{"compound": "B4CO4", "space_group": "I-4", "method": "GW (G0W0@r2SCAN)", "calculated band gap [eV]": 7.65}
{"compound": "(110) TaZr₃Si₂ surface", "space_group": "Fmm2", "system": "4.5 Å thick", "method": "DFT-HSE06", "calculated band gap [eV]": 0.00}
{"compound": "(112̄0) CdBeSSe surface", "space_group": "P3m1", "system": "9.5 Å thick", "method": "HISS", "calculated band gap [eV]": 3.10}
{"compound": "(112̄0) AgLiC₂ surface", "space_group": "P6̄m2", "system": "5.6 Å thick", "method": "HLE16", "calculated band gap [eV]": 3.29}
{"compound": "Hg₄MgSSe₄", "space_group": "Cm", "method": "B3LYP", "calculated band gap [eV]": 0.24}
{"compound": "Cd2SeTe", "space_group": "P4/nmm", "system": "(100) surface, 6.2 Å film", "method": "DFT (LDA)", "calculated band gap [eV]": 0.00}
{"compound": "(110) AlMn₂Si surface", "space_group": "P4/mmm", "system": "4.1 Å thick", "method": "PBEsol+DMFT", "calculated band gap [eV]": 0.00}
{"compound": "(110) Ge₄C surface", "space_group": "C2/m", "system": "3.6 Å thick", "method": "DFT-HSE06", "remark": "doubtful", "calculated band gap [eV]": 0.32}